Simulation summary

formula & system & method & remark & energy of the transition state less that on the clean surface, both relative to the gas [eV] \\
\hline
Ni(PF3)4* dissociation to Ni(PF3)3* + PF3* on Si-precovered NiSi(111) (Ni/Si termination, 13.0 Si adatoms nm⁻²) & 1.54 nm² cell & rev-vdW-DF2 & this method missed its lab check on clean surfaces' barriers; the surface itself rearranges; the search may have missed a lower arrangement of the layer; the clean surface was searched harder than the layer; the clean surface's cell may differ in width; it binds differently on the clean surface & -0.20 \\
the reaction Rh(acac)(CO)2* → Rh(CO)2* + acac* on Rh(111) precovered with 10.2 Si per nm² & 1.57 nm² cell, acac: acetylacetonate & r2SCAN+rVV10//rev-vdW-DF2 & the same calculation in rev-vdW-DF2 missed its lab check on clean surfaces' barriers; the slab's lower magnetic state isn't used; it binds differently on the clean surface & -0.32 \\
formation of Mo(C6H6)* and C6H6* from Mo(C6H6)2* on the (110) facet of Mo already carrying 1.7 C6H6* per nm² & 1.75 nm² cell & rev-vdW-DF2 & this method missed its lab check on clean surfaces' barriers; the clean surface's value is doubtful; DFT didn't follow the whole path; it binds differently on the clean surface & -0.09 \\
reaction Ru(Cp)* → Ru(cyclo[CCHCHCHCH])* + H* on Ru(0001) precovered with 3.9 N per nm² & 1.02 nm² cell & rev-vdW-DF2 & this method missed its lab check on clean surfaces' barriers; the layer rearranges into a higher form than its reference, and a lower one may exist; the search may have missed a lower arrangement of the layer; it binds differently on the clean surface & 0.19 \\
reaction Ir(EtCp)(cod)* → Ir(cyclo[CCH2CH2CHCHCH2CH2CH])(EtCp)* + H* on Ir(111) precovered with 5.6 NH per nm² & 1.61 nm² cell, cod: 1,5-cyclooctadiene & r2SCAN+rVV10//rev-vdW-DF2 & the same calculation in rev-vdW-DF2 missed its lab check on clean surfaces' barriers; the layer has a lower arrangement that the search missed; the layer rearranges into a higher form than its reference, and a lower one may exist; the search may have missed a lower arrangement of the layer; it binds differently on the clean surface & 1.02 \\
SiI2(a) → SiI(a) + I(a) on Si-terminated C54-TiSi2(111) with 17.6 atoms/nm² of predeposited Si & 1.36 nm² cell & r2SCAN+rVV10//rev-vdW-DF2 & the same calculation in rev-vdW-DF2 missed its lab check on clean surfaces' barriers; the layer has a lower arrangement that the search missed; the surface itself rearranges; the layer rearranges into a lower form than its reference; the search may have missed a lower arrangement of the layer; the clean surface's value is doubtful & -0.76 \\
the reaction SiH3Cl* → SiH2Cl* + H* on Si-terminated CoSi2(111) precovered with 5.4 SiCl per nm² & 1.12 nm² cell & rev-vdW-DF2 & this method missed its lab check on clean surfaces' barriers; DFT didn't follow the whole path; the clean surface's value is doubtful & 0.21 \\
the reaction Cu(acac)2* → Cu(acac)* + acac* on Al-terminated θ-CuAl2(001) precovered with 2.7 C2H5 per nm² & 1.83 nm² cell, acac: acetylacetonate & optB88-vdW//rev-vdW-DF2 & the same calculation in rev-vdW-DF2 missed its lab check on clean surfaces' barriers; the saddle has no imaginary mode on a rigid slab; the surface itself rearranges; the clean surface's value is doubtful; it binds differently on the clean surface & -0.07 \\